cubic Ir (iridium) (Fm-3m), solute Ru on the (111) surface, unreconstructed, with the B step (close-packed, with a triangular microfacet), on the vicinal (332) surface with terraces 12.5 Å wide, one Ru per 8.1 Å of step, with Ru as an adatom on the terrace, in an hcp hollow; DFT-PBEsol; Ru magnetic moment: 0.0 μ_B